- β-zirconium chloronitride, ultrathin sheet, 2 layers: DFT (LDA) ionization potential 6.84 eV
- HfSSe (space group P2_1/m, no. 11), ultrathin sheet, 1 layer: PBE+D3(BJ) ionization potential 5.78 eV
- stishovite (silicon(IV) oxide) (space group P4_2/mnm, no. 136), (110) face, 14.8 Å film: DFT-PBEsol ionization potential 7.91 eV [experimental value: SiO2 (amorphous): ionisation energy 9.4 eV]
- Sn2GeS2Se4 (space group Cm, no. 8), ultrathin sheet, 2 layers: HSE06@PBE (remark: doubtful) ionization potential 6.10 eV